PET-MAD-S 1.6 (machine-learned potential) run on ordered CdS0.6Se0.4 (R3m) finished: cell volume per atom = 26.7 Å³ per atom
PBEsol run on Li2BiSbF12 (P-1) finished: compression modulus = 19 GPa